Simulation summary

crystal & case & theory & remark & bond-averaged H-O ICOHP for added H atoms with O coordination number 1 [eV] & average H–O ICOBI of added H atoms coordinated to 1 O \\
\hline
surface obtained by adsorbing 14.4 HCl per nm² on bare a-Al$_{2}$O$_{3}$ & 1.11 nm² cell & r2SCAN+rVV10 & a rebuilt layer, which a real surface needn't reach; from a provisional projection; one patch of a glass that a learned potential made & -8.76 & 0.72 \\